Computed values

Calculations on MoO2Cl2 adsorbed on 4H-SiC(0001), with one OH on each top Si atom (0.98 nm² cell, gas at 10 Pa) with transition-state theory on optB88-vdW//r²SCAN+rVV10 (remark: not checked against measurements; on the hexagonally stacked one of this polytype's two terraces) yield a log₁₀ of the equilibrium fractional surface coverage of the undissociated molecule at 250 °C, reactions excluded of -8.6. Calculations on the vapor-phase exchange reaction of TaCl5 with SiH3N(CH3)2 yielding Ta(N(CH3)2)Cl4 and SiH3Cl with PBE0-D3(BJ)//ωB97X-D3(BJ) (remark: not checked against measurements) yield an enthalpy of reaction at 298 K of -35.7 kJ mol⁻¹. Calculations on a substitutional palladium impurity at the silicon site (PdSi) in TiSi2 (Fddd) (a < b < c axis setting) with LAK + defect scattering theory (remark: not checked against measurements) yield a Δρ0,avg/c in the dilute limit of 30.8 μΩ cm per at.%. Calculations on perovskite-type SrSnO3 ((111)-oriented film under +2% biaxial strain, space group P21/c) with r²SCAN+rVV10 (remark: not checked against measurements) yield an effective coordination number (ECN) of tin of 6, a Δr_max(Sn) from the ideal site of 0.00 angstrom and a Δr_max(O) from the ideal site of 0.41 angstrom. Calculations on CH3F adsorbate on a hydroxylated monoclinic ZrO2(-111) surface with a bridging OH coverage of 4.5 per nm² (molecular adsorbate, areal density 0.75 nm⁻²) with r²SCAN+rVV10 yield a shortest F_ads–Zr_surf bond distance of 2.42 angstrom, a largest change in C–F bond distance upon adsorption of 0.038 angstrom and a largest change in C–H bond distance upon adsorption of -0.005 angstrom. With scalar-relativistic PBE0, we obtain for the Mg + Sr system (two neutral atoms in free space) (most stable electronic state found, E = 0 for the dissociated atoms) (remark: not checked against measurements) a pair interaction energy at an interatomic distance of 3 Å of 0.512 eV, a pair interaction energy at an interatomic distance of 3.25 Å of 0.152 eV, a pair interaction energy at an interatomic distance of 3.5 Å of -0.032 eV and a pair interaction energy at an interatomic distance of 3.75 Å of -0.115 eV. With LDA on r²SCAN+rVV10 geometries, we obtain for the 180° domain wall on (11-20) in wurtzite ZnO (the armchair inversion boundary, at +4% biaxial strain across the polar axis) (remark: not checked against measurements) a domain-wall energy of 156.6 mJ/m² and a Peierls barrier of the domain wall per unit area of 74.4 mJ/m². Calculations on an oxygen interstitial defect (O_i) in wurtzite GaN (P6_3mc) (net magnetization 1 μB (q = +1), 0 μB (q = 0)) with HISS (remark: the same atoms are lower as another defect; such values missed their lab check) yield a vertical transition energy for radiative electron capture, initial charge state +1 of 1.52 eV, a vertical optical transition energy for electron ionization at q = 0 of 3.87 eV, an Eem for hole capture at q = 0 (vertical, if radiative) of 0.18 eV and a vertical optical transition energy for hole ionization at q = +1 of 2.54 eV. With transition-state theory with Eckart tunneling on ωB97M-V//ωB97X-D3(BJ), we obtain for PtCl2(CO)2 + H2 → PtH2Cl2(CO)2 (gas phase, oxidative addition) (remark: this method missed its lab check on rates; may be far slower at low pressure) a log10 of the per-collision reaction probability at 100 °C in the high-pressure limit of -19.8, a log10 of the per-collision reaction probability at 200 °C in the high-pressure limit of -16.3, a log10 of the per-collision reaction probability at 300 °C in the high-pressure limit of -13.9 and a log10 of the per-collision reaction probability at 400 °C in the high-pressure limit of -12.3. With transition-state theory on r²SCAN+rVV10, we obtain for tetrakis(dimethylamido)molybdenum adsorbed on a full inhibitor layer of (dimethylamino)trimethylsilane (bound by SiMe3(NMe2) + H* → SiC3H9* + C2H7N; 2.8 per nm²), less one molecule per cell, on amorphous SiO2 surface with an OH density of 4.1 nm⁻² (1.45 nm² surface unit cell, gas-phase pressure of 10 Pa) (remark: not checked against measurements; one patch of a glass that a learned potential made; the slab has a lower form; with estimated vibrations) a log₁₀ of the equilibrium fractional surface coverage of the undissociated molecule at 250 °C, reactions excluded of -8.8. With DFT-r2SCAN, we obtain for a Zn atom (bonded to 4 O; to 5 O without the defect; 3.92 Å from the defect) at interstitial H (charge -1; as a hydroxyl; nearest metals Ga at 2.3 Å, Zn at 2.5 Å, Zn at 2.6 Å, In at 3.0 Å and Zn at 3.1 Å) in non-crystalline InGaZnO4 formed by cooling at 3 kelvin per picosecond (remark: such values missed their lab check; a learned potential made the glass; it may ionize in a larger cell; metals trap two of the electrons, and in HSE06 such forms are almost never as stable as charge +1) a ⁶⁷Zn quadrupolar coupling constant C_Q of -25.9 MHz and an asymmetry parameter η of the electric field gradient tensor of 0.56. Calculations on a rearranged form of bare monoclinic HfO2(001), after adsorbing 17.1 HF per nm² (1.05 nm² cell) with r²SCAN+rVV10 (remark: a rebuilt layer, which a real surface needn't reach) yield a mean Bader charge before the modification, lifted surface O bonded to 2 H of the added atoms of -1.27 e, a mean q_Bader(O) after modification, lifted surface O bonded to 2 added H atoms of -1.23 e, an O–Hf bond length before modification, averaged over the intact back bonds of raised surface O bonded to 2 added H of 1.949 angstrom and an O–Hf bond length following modification, averaged over the intact back bonds of raised surface O bonded to 2 added H of 2.300 angstrom. With DFT-r2SCAN, we obtain for Si (Fd-3m) (fully relaxed (001)[100] shear deformation) a true stress in shear at 21% strain of 13.9 GPa. With PBE0-D3(BJ)//ωB97X-D3(BJ), we obtain for gaseous RuHF3 (name: trifluorohydridoruthenium) (remark: not checked against measurements) an anion vertical detachment energy of 3.91 eV. With DFT-PBEsol, we obtain for anatase TiO2 ((112) film at -3% biaxial strain, space group C2/c, the ideal anatase cell's axes a ≤ b) (remark: not checked against measurements) a cell length a of 3.754 angstrom, a cell parameter along the b axis of 3.754 angstrom, a cell length c of 9.413 angstrom, a V/f.u. of 33.06 Å^3 and a maximum deviation from 90° of the angles between lattice vectors of 2.9 °. With HSE06 + Boltzmann transport with a constant relaxation time, we obtain for HfVSi (P4/nmm) (r2SCAN structure) (remark: the same calculation in r2SCAN missed its lab check on Hall coefficients for a constant mean free path; so anisotropic that a polycrystal's value can lie far from the mean) a weak-field ordinary Hall coefficient at 295 K with the magnetic field along the a axis of 2.70 ×10⁻¹⁰ m³/C, an initial slope dρ_H/dB of the ordinary Hall resistivity at 295 K for B ∥ c (negative if electron-like) of 0.572 ×10⁻¹⁰ m³/C and a low-field ordinary Hall constant at 295 K, averaged over field directions (positive if hole-like) of 1.99 ×10⁻¹⁰ m³/C. With DLPNO-CCSD(T)/CBS//B3LYP-D4 plus ωB97M-V/SMD solvation, we obtain for the aqueous cleavage of the Si-Si bond of Si(SiH3)(NH2)(OH)-SiH3 (a cluster model of silicon with nitrogen) by OH⁻ (3 further explicit waters, etchant at 1 mol/L, associative path) (remark: this method missed its lab check) a Gibbs free energy of the product complex relative to the separated reactants at 25 °C of -109.3 kJ mol⁻¹. With HSE06 on r²SCAN geometries, we obtain for an O atom (bonded to 4 In; 3.26 Å from the defect) at interstitial H (charge -1; as a hydroxyl; nearest metals Zn at 2.4 Å, Zn at 2.5 Å, In at 2.7 Å, In at 2.7 Å and In at 3.5 Å) in amorphous oxide of In and Zn in the atomic ratio 5:1 (remark: such values missed their lab check; a learned potential made the glass; it may ionize in a larger cell; metals trap two of the electrons, and in HSE06 such forms are almost never as stable as charge +1; includes a lasting rearrangement of the glass) a ¹⁷O quadrupolar coupling constant C_Q of -3.06 MHz. With HSE06 (relaxed in HSE06), we obtain for one F atom replacing one O atom in amorphous In-Ga-Zn oxide (In:Ga:Zn atomic ratio 3:1:1) (O site, originally CN = 4 with r(O–In) = 2.12, 2.24, 2.34, 2.37 Å) (remark: a learned potential made the glass; not checked against measurements; one site in one model; a lower form of another sort isn't counted) a reaction energy ΔE for V_O (charge 0) + ½F2 → filled site (charge +1) with EF at the conduction band minimum (negative if favourable) of -4.52 eV and a reaction energy ΔE for V_O (charge +2) + ½F2 → filled site (charge +1) with EF at the conduction band minimum (negative if favourable) of -3.54 eV. With rev-vdW-DF2, we obtain for the reaction Ti(N(CH3)2)3Cp(g) + 3 Al(C2H5)3(g) → Al3Ti(s) + 3 CH3NCH2(g) + 23/2 C2H4(g) + 7/2 H2(g) (remark: this method missed its lab check, putting depositions too far uphill) an E_elec(products) − E_elec(reactants) of 12.20 eV, a reaction free energy at 200 °C with each gas at 1 bar of 1.53 eV, a reaction free energy at 300 °C with each gas at 1 bar of -0.40 eV and a reaction free energy at 400 °C with each gas at 1 bar of -2.30 eV. Calculations on P on Ga's site in α-Ga2O3 (R-3c) (charge +2, no free-carrier scattering, 1e20 defects/cm³) with HSE06 (partly with r²SCAN force constants) + T-matrix and Boltzmann transport (remark: the same calculation in r2SCAN missed its lab check on dopants that give free carriers; the defect's scattering is probably a little low) yield an in-plane (⊥ c) lattice thermal conductivity at 300 K of 13.0 W/(m K) and a phonon thermal conductivity parallel to the c-axis at T = 300 K of 14.3 W/(m K). Calculations on the (21-33) twin boundary in WC-type MoP with r²SCAN + Landauer transport (remark: this method missed its lab check on pure metals' clean boundaries) yield an area-normalized resistance of 2.26 fΩ m², a mean electron reflection probability of 61.1 % and a Landauer conductance per unit area of 0.2707 ×10¹⁵ S/m². With LAK on r²SCAN geometries, we obtain for a Ga atom (with a share of the trapped electrons; neighbours O at 1.89, 1.91 and 2.00 Å; nearest metal In at 2.76 Å; 1.65 Å from the defect) at an O vacancy (charge 0; the missing O was bonded to 1 In, 2 Ga and 1 Zn; nearest metals Ga at 1.6 Å, In at 1.7 Å, Ga at 2.5 Å, Zn at 2.6 Å and In at 3.8 Å) in amorphous indium gallium zinc oxide with an atomic ratio of In:Ga:Zn = 1:2:1 (remark: such values missed their lab check; a learned potential made the glass; the sign means little, as η is near 1) a ⁷¹Ga QCC (C_Q) of -23.0 MHz and an asymmetry parameter η of the electric field gradient tensor of 0.91. With r²SCAN on r²SCAN+rVV10 geometries, we obtain for a surface Al atom (bonded to 4 N, and to Al of the adsorbate; 1.1 Å below the adsorbate-free surface's top heavy atom) beside reacted AlCl3 (split into AlCl2 (on Al and N) and Cl (on Al)) on clean AlN(10-10) (coverage 1.08 × 10¹⁴ cm⁻²) (remark: other products may be lower) an Al Bader charge (ground state) of 2.39 e and a Bader charge on Al in the core-hole state, including the charge of the hole of 2.67 e.